Simulation summary

r2SCAN gives GeMn3 (10-11) (P6_3/mmc) (t_film = 12.0 Å) a magnetization M of 2.79 μB/atom.
HSE06 predicts that BrCl3CoCu (P1) has a magnetization M of 0.67 μB/atom.
r2SCAN gives the (11-20) surface of NiCu3Al (R3m) (6.5 Å film) a magnetization M of 0.07 μB/atom.
PBEsol gives Co4LaSi (Cmmm) a magnetization M of 0.48 μB/atom.
SCAN gives Br4Cl4Li3Mn2Na (Pm) a magnetization M of 0.71 μB/atom.
BEEF-vdW predicts that GdPt2Si2 (100) (P4/nmm) (t_film = 6.3 Å) has a magnetization M of 1.43 μB/atom.
AM05 predicts that Mn3Ni (100) (I4/mmm) (t_film = 3.5 Å) has a magnetization M of 3.11 μB/atom.
HSE06 predicts that CrInO2 (11-20) (R-3m) (t_film = 6.0 Å) has a magnetization M of 0.75 μB/atom.
PBEsol gives FeMnSi2 (100) (P2_1) (t_film = 4.4 Å) a magnetization M of 0.90 μB/atom.
r2SCAN gives CoGePt (11-20) (P3m1) (t_film = 6.1 Å) a magnetization M of 0.57 μB/atom.
HSE06 predicts that CoMnS3 (P21/m) has a magnetization M of 0.80 μB/atom.
LDA predicts that the (100) surface of UIrSi3 (I4mm) (8.2 Å film) has a magnetization M of 0.41 μB/atom.